Calculated properties

crystal, symmetry, measured, functional, remark, result
orthorhombic CrOBr, Pmmn, -, r2SCAN+U+rVV10, the magnetic order is undecided, largest atomic moment 2.47 μB; magnetisation 0.67 T; lead of parallel spins over the best other order 0.0 meV per magnetic atom
orthorhombic SrCaMn2O6, Pmn2_1, -, PBEsol, -, largest atomic moment 2.19 μB; magnetisation 0.00 T; lead of parallel spins over the best other order -107 meV per magnetic atom
triclinic Ga3V(OH)12, P1, -, HSE06, -, computed band gap 3.39 eV
trigonal LiGd4O2N3, P3m1, -, r2SCAN, -, formation energy -2.26 eV/atom
rhombohedral Ba3Os2O9, R3m, -, PBE, -, volume 15.2 Å³/atom
tetragonal Fe7ZnC, I-4m2, -, PBE, -, formation energy 0.05 eV/atom
Ca5LaAu2, Pmc21, -, r2SCAN, -, density 4.59 g/cm³; energy above competing phases 31 meV/atom; cohesive energy 3.12 eV/atom; states at Fermi level 0.88 per eV per atom
cubic LiPtGa2, Fm-3m, -, PBE, -, magnetic moment 0.00 μB/atom
tetragonal PaCl4, I4_1/amd, formation enthalpy -2.166 eV/atom (298 K), r2SCAN, -, formation energy -2.24 eV/atom
monoclinic Eu2GeO4, P2_1, -, r2SCAN, -, formation energy -2.61 eV/atom
rhombohedral LuMn5Bi6, R3m, -, r2SCAN, -, largest atomic moment 4.21 μB; magnetisation 0.76 T; size of the spin polarisation at Fermi level 53 %; lead of parallel spins over the best other order 77 meV per magnetic atom
NiPS, P41212, -, r2SCAN, -, density 4.21 g/cm³; energy above competing phases 46 meV/atom; cohesive energy 4.07 eV/atom
orthorhombic YBiBr6, Fdd2, -, PBE, -, formation energy -1.35 eV/atom
MnAu, P4/mmm, -, PBE, -, formation energy -0.04 eV/atom
Ra4SrUO8, P1, -, HSE06, -, computed band gap 3.41 eV
orthorhombic AgAs, P2_12_12_1, -, HSE06, -, computed band gap 0.69 eV
tetragonal YPt2SnSi, P4/nmm, -, r2SCAN, -, volume 19.2 Å³/atom
tetragonal UAsTe, I4/mmm, "density 9.836 g/cm³ (UGeTe type, X-ray diffraction)", r2SCAN+rVV10, -, density 9.59 g/cm³; energy above competing phases -53 meV/atom; cohesive energy 4.85 eV/atom; states at Fermi level 0.54 per eV per atom
cubic RaBr2, Fm-3m, -, r2SCAN+rVV10, -, magnetic moment 0.00 μB/atom
hexagonal Ba5Ga5Sn, P-6m2, -, r2SCAN, -, density 5.55 g/cm³; energy above competing phases 10 meV/atom; cohesive energy 3.12 eV/atom; states at Fermi level 0.45 per eV per atom
SrMn2O4, P21/m, -, r2SCAN+U+rVV10, -, largest atomic moment 3.30 μB; magnetisation 0.00 T; lead of parallel spins over the best other order -55 meV per magnetic atom
cubic AuBe2, Fd-3m, -, r2SCAN, -, magnetic moment 0.00 μB/atom
tetragonal Li2ZnBe2Se4, P-4m2, -, r2SCANh, -, magnetic moment 0.00 μB/atom
tetragonal BaMnO2, I-42d, -, r2SCAN+U, -, volume 16.8 Å³/atom